Formula	Symmetry	Case	Method	Remark	Result	experiment
InY3O	P6_3/mmc, #194	substitutional lanthanum impurity at the yttrium site, 5.56% La doping	DFT-LDA	-	average DOS within approximately ±0.4 eV of the Fermi level 0.830 states/eV per atom	-
Ga6Zr10N	P-31m, #162	(11-20) facet, film thickness 8.1 Å	HSE06 hybrid DFT	-	E_vac − EF 4.31 eV	-
La3PSe2	Immm, #71	-	r2SCAN meta-GGA	-	average DOS within approximately ±0.4 eV of the Fermi level 0.456 states/eV per atom	-
NbTi2CN2	I4mm, #107	(110) facet, film thickness 4.3 Å	HSE06 hybrid DFT	-	E_vac − EF 2.77 eV	-
Ni6HfSi6	P6/mmm, #191	-	HSE06 hybrid DFT	doubtful: it includes the strain energy of another functional's geometry	formation energy per atom -0.57 eV atom⁻¹	-
Zn3Au2Cu16Pt3	P1, #1	pair in the close arrangement	r2SCAN-L	-	average DOS within approximately ±0.4 eV of the Fermi level 0.342 states/eV per atom	-
HgCu2GeSTe3	Cm, #8	(010) facet, film thickness 8.5 Å	r2SCAN meta-GGA	-	CBM depth below vacuum 4.17 eV	-
CoSrGe2	R-3m, #166	neutral strontium vacancy, 32-atom supercell	DFT (PBEsol)	-	average DOS within approximately ±0.4 eV of the Fermi level 0.737 states/eV per atom; spin polarization P close to the Fermi level -11.00 %; maximum site-projected spin moment 0.564 μ_B	-
Hf3Sb	P1, #1	substitutional arsenic impurity at the antimony site, sublattice concentration 1/8	HSE06 hybrid DFT	-	average DOS within approximately ±0.4 eV of the Fermi level 0.459 states/eV per atom	-
FeRu3Sc4	I4/mmm, #139	(100) facet, film thickness 11.2 Å	HSE06 hybrid DFT	-	calculated band gap 0.00 eV	-
Ba3SbClBr2	P4/mmm, #123	-	r2SCAN meta-GGA	-	volume per atom 43.8 Å^3/atom	-
In2S2Se	C2/c, #15	(001) facet, film thickness 8.9 Å	TM	doubtful: it includes the strain energy of another functional's geometry	surface energy σ 0.09 J m⁻²	-
Sn2VNb4	R-3m, #166	-	DFT (PBEsol)	-	calculated band gap 0.00 eV	-
BiSc3Te2	I4/mmm, #139	(110) facet, film thickness 11.7 Å	DFT-LDA	-	E_vac − EF 3.76 eV	-
Sc4NS	C2/m, #12	(010) facet, film thickness 8.4 Å	r2SCAN meta-GGA	-	mean NN distance 2.218 Å; slab thickness d between the centres of the outermost atoms 7.296 Å; shortest interatomic distance 1.980 Å	-
Pb2RuNaO6	P2_1/c, #14	(001) facet, film thickness 16.1 Å	DFT (PBEsol)	doubtful	E_vac − EF 4.45 eV	-
AlInAg2Te4	I-4, #82	-	DFT (PBEsol)	-	calculated largest Eg near the Fermi energy 0.578 eV; calculated E_LUMO − E_HOMO 0.578 eV	-
GaZn2Y	P6_3/mmc, #194	-	PET-OMat-S (machine-learned potential)	-	Voigt–Reuss–Hill shear modulus 25.29 GPa; polycrystalline Young's modulus (Hill) 67.42 GPa; elastic stiffness coefficient c11 95.39 GPa; elastic stiffness coefficient c12 55.62 GPa; elastic stiffness coefficient c13 54.64 GPa; elastic stiffness coefficient c33 86.07 GPa	-
FeMn7	Fm-3m, #225	neutral manganese vacancy (next to 2 Fe and 10 Mn), 32-atom supercell	r2SCAN meta-GGA	doubtful	cell spin magnetic moment 114 μ_B	-
ordered Cs0.25Rb0.75F2	Immm, #71	-	r2SCAN meta-GGA	-	bulk modulus B0 23 GPa	-
AlCuAg2Se4	I-4, #82	neutral silver vacancy (site 1 of 2), 32-atom supercell	r2SCAN+D3(BJ)-ATM	-	average DOS within approximately ±0.4 eV of the Fermi level 0.689 states/eV per atom	-
TaNb2VS10	Pm	-	PET-MAD-S 1.6+D3(BJ) (machine-learned potential)	-	formation energy per atom -0.83 eV atom⁻¹	-
Co4TaTi5	P4/mmm, #123	(110) facet, film thickness 8.3 Å	r2SCAN+rVV10	doubtful	E_vac − EF 4.24 eV	-
HfSnGe2O8	C2/m	-	r2SCAN+rVV10	-	calculated largest Eg near the Fermi energy 2.566 eV; calculated E_LUMO − E_HOMO 2.566 eV	-
SnLa5Te4	I4/m, #87	-	optPBE-vdW	-	average DOS within approximately ±0.4 eV of the Fermi level 0.652 states/eV per atom	-
Zn8Ag2Ir	Immm, #71	(001) facet, film thickness 17.0 Å	MVS	-	average DOS within approximately ±0.2 eV of the Fermi level 0.300 states/eV per atom	-
ordered Mg0.5Zn0.5Te	Pna2_1, #33	(010) facet, film thickness 8.9 Å	DFT-LDA	doubtful: it includes the strain energy of another functional's geometry	surface energy σ 0.35 J m⁻²	-
Y3Sc3In2N8	Pm	Ge substituting for In (site 1 of 2), 1 in 4	HSE06 hybrid DFT	-	calculated largest Eg near the Fermi energy 0.742 eV; calculated E_LUMO − E_HOMO 0.306 eV; cell spin magnetic moment 1 μ_B; maximum site-projected spin moment 0.311 μ_B	-
GaNa2KH6	Fm-3m, #225	-	r2SCAN+D3(BJ)	-	volume per atom 13.9 Å^3/atom	-
Zn2TeS	P-4m2	-	WC	doubtful: it includes the strain energy of another functional's geometry	energy relative to the composition-weighted average of ZnS and ZnTe in their F-43m forms 63.09 meV atom⁻¹	-
Ti3Ru4Al	-	(100) film, about 9 Å thick ({110} on the underlying cubic axes), with Ir for the outermost Al	v2-sregTM	-	calculated band gap 0.00 eV	-
stannite SnCdCu2Se4	-	substitutional scandium impurity at the copper site, sublattice concentration 1/10	rev-vdW-DF2	-	calculated largest Eg near the Fermi energy 0.251 eV; calculated E_LUMO − E_HOMO 0.000 eV	undoped SnCdCu2Se4 (stannite, I-42m): band gap 0.94 eV (direct)